DFT results

Task: estimate the r²SCAN (VASP, relaxed) result for a-Co0.50Si0.50/Si interface model 2 with Sn_Si in plane 3 (site 3, 4 Si in the first shell).
Answer: segregation energy relative to the bulk -0.075 eV, electron barrier height shift -0.0168 eV and ΔV (doped − undoped) 7.16 Å^3

Q: What does HSE06 with spin–orbit coupling give for P for Si in plane 1 (site 3, with 4 Ti and 2 Si as neighbours) at a contact of amorphous Ti0.50Si0.50 on Si, sample 7?
A: The segregation energy relative to the bulk is -1.42 eV and the electron barrier height shift is -0.0613 eV.

Task: estimate the r²SCAN (VASP, relaxed) result for sulfur substituted for silicon at site 3 (next to 2 Ge and 2 Si) in atomic plane 4 of wide sample 3 of an amorphous Ti0.50(Si,Ge)0.50 contact on Si0.5Ge0.5.
Answer: segregation energy relative to the bulk -1.20 eV, electron barrier height shift -0.303 eV and ΔV (doped − undoped) 2.73 Å^3

Task: estimate the PET-MAD (a learned potential, unrelaxed) result for Sn for Si in the film (site 1, with 1 Ti and 3 Si as neighbours) at a contact of amorphous Ti0.50Si0.50 on Si, sample 10.
Answer: segregation energy relative to the bulk -0.228 eV

Q: What does PET-MAD (a learned potential, unrelaxed) give for an amorphous Ti0.50(Si,Ge)0.50 contact on Si0.5Ge0.5 (sample 19) with the Ge atom at site 4 of layer 1 (coordinated to 2 Ti, 2 Ge and 1 Si) replaced by Sb?
A: The segregation energy relative to the bulk is -0.732 eV.

Q: What does r²SCAN (VASP, relaxed, spin orbit: False) give for a-Ti0.50Si0.50/Si interface model 15 with In_Si in plane 2 (site 1, 4 Si in the first shell)?
A: The segregation energy relative to the bulk is -0.588 eV, the electron barrier height shift is 0.0995 eV and the ΔV (doped − undoped) is 5.92 Å^3.

Task: estimate the PET-MAD (a learned potential, unrelaxed) result for an amorphous Ti0.33(Si,Ge)0.67 contact to Si0.5Ge0.5 with As substituting for Si in the film (site 1 of sample 4, neighbours: 3 Ti, 3 Ge).
Answer: segregation energy relative to the bulk -0.265 eV

Task: estimate the r²SCAN (VASP, relaxed) result for Sn for Si in plane 4 (site 1, with 4 Si as neighbours) at a contact of amorphous Hf0.50Si0.50 on Si, sample 4.
Answer: segregation energy relative to the bulk 0.161 eV, electron barrier height shift 0.00181 eV and ΔV (doped − undoped) 7.59 Å^3

Q: What does PET-MAD (a learned potential, unrelaxed) give for B for Ge in plane 2 (site 3, with 2 Ge and 2 Si as neighbours) at a contact of amorphous Ti0.62(Si,Ge)0.38 on Si0.5Ge0.5, sample 1?
A: The segregation energy relative to the bulk is 0.38 eV.

Task: estimate the HSE06 with spin–orbit coupling result for the In_Si defect coordinated to 2 Ge and 2 Si at site 1 in plane 4 of Si0.5Ge0.5/a-Ti0.50(Si,Ge)0.50 junction sample 17.
Answer: segregation energy relative to the bulk -0.484 eV and electron barrier height shift 0.780 eV

Task: estimate the PET-MAD (a learned potential, unrelaxed) result for B for Si in plane 2 (site 4, with 1 Ti and 4 Si as neighbours) at a contact of amorphous Ti0.50Si0.50 on Si, sample 15.
Answer: segregation energy relative to the bulk -0.124 eV

Q: What does HSE06 (our DFT code, unrelaxed) give for the Ga dopant occupying Si site 4 in plane 1 of an amorphous Ti0.50Si0.50 contact to Si (4 Ti and 4 Si nearest neighbors, sample 3)?
A: The segregation energy relative to the bulk is -1.29 eV and the electron barrier height shift is 0.0825 eV.

Task: estimate the PET-MAD (a learned potential, unrelaxed) result for P for Ge in plane 4 (site 4, with 1 Ge and 3 Si as neighbours) at a contact of amorphous Ti0.33(Si,Ge)0.67 on Si0.5Ge0.5, sample 2.
Answer: segregation energy relative to the bulk -0.00184 eV

Q: What does PET-MAD (a learned potential, unrelaxed) give for a-Co0.50Si0.50/Si interface model 2 with As_Si in plane 4 (site 2, 4 Si in the first shell)?
A: The segregation energy relative to the bulk is -0.0802 eV.

Q: What does r²SCAN (VASP, relaxed) give for a-Ni0.50Si0.50/Si interface model 1 with B_Si in plane 3 (site 2, 4 Si in the first shell)?
A: The segregation energy relative to the bulk is -0.349 eV, the electron barrier height shift is 0.354 eV and the ΔV (doped − undoped) is -10.6 Å^3.

Q: What does r²SCAN (VASP, relaxed) give for Se for Si in the film (site 13, with 6 Ti and 1 Si as neighbours) at a contact of amorphous Ti0.50Si0.50 on Si, sample 8?
A: The segregation energy relative to the bulk is -2.03 eV, the electron barrier height shift is 0.0342 eV and the ΔV (doped − undoped) is 3.34 Å^3.

Task: estimate the r²SCAN (VASP, relaxed) result for Se for Ge in the film (site 3, with 4 Ti and 2 Si as neighbours) at a contact of amorphous Ti0.50(Si,Ge)0.50 on Si0.5Ge0.5, sample 22.
Answer: segregation energy relative to the bulk -2.48 eV, electron barrier height shift 0.00822 eV and ΔV (doped − undoped) -0.990 Å^3

Q: What does r²SCAN (VASP, relaxed) give for the a-Ti0.50(Si,Ge)0.50/Si0.5Ge0.5 junction (sample 3) with one Ge atom of the amorphous film (site 13, next to 8 Ti and 1 Si) replaced by Ga?
A: The segregation energy relative to the bulk is -0.118 eV, the electron barrier height shift is 0.00168 eV and the ΔV (doped − undoped) is 0.391 Å^3.

Q: What does r²SCAN (VASP, relaxed) give for Al in a film-side void at the interface of amorphous Ti0.50(Si,Ge)0.50 on Si0.5Ge0.5 (sample 12, site 2, coordinated by 4 Ge and 2 Si)?
A: The segregation energy relative to the bulk is -1.15 eV, the electron barrier height shift is 0.014 eV and the ΔV (doped − undoped) is 21.5 Å^3.

Q: What does r²SCAN (VASP, relaxed, k points: 4, spin orbit: False) give for a-Ti0.50Ge0.50/Ge interface model 1 with Sb_Ge in plane 5 (site 1, 4 Ge in the first shell)?
A: The segregation energy relative to the bulk is -0.256 eV, the electron barrier height shift is -0.756 eV and the ΔV (doped − undoped) is 9.33 Å^3.

Q: What does r²SCAN (VASP, relaxed) give for Sn for Si in plane 3 (site 1, with 1 Ge and 3 Si as neighbours) at a contact of amorphous Ti0.50(Si,Ge)0.50 on Si0.5Ge0.5, wide sample 10?
A: The segregation energy relative to the bulk is 0.0292 eV, the electron barrier height shift is -0.00459 eV and the ΔV (doped − undoped) is 7.55 Å^3.

Task: estimate the r²SCAN (VASP, relaxed) result for a-Ti0.50Si0.50/Si contact sample #3 with Si-site C in the film (site #3, neighbors 5 × Ti, 2 × Si).
Answer: segregation energy relative to the bulk -1.60 eV, electron barrier height shift 0.110 eV and ΔV (doped − undoped) -0.385 Å^3

Task: estimate the r²SCAN (VASP, relaxed, k points: 4, spin orbit: False) result for the Sb dopant occupying Si site 1 in plane 1 of an amorphous Pt0.50Si0.50 contact to Si (2 Pt and 2 Si nearest neighbors, sample 2).
Answer: segregation energy relative to the bulk -0.836 eV, electron barrier height shift -0.103 eV and ΔV (doped − undoped) 14.0 Å^3

Q: What does r²SCAN (VASP, relaxed) give for a-Ti0.33Si0.67/Si interface model 2 with As_Si in plane 2 (site 1, 4 Si in the first shell)?
A: The segregation energy relative to the bulk is -0.869 eV, the electron barrier height shift is -0.255 eV and the ΔV (doped − undoped) is 0.565 Å^3.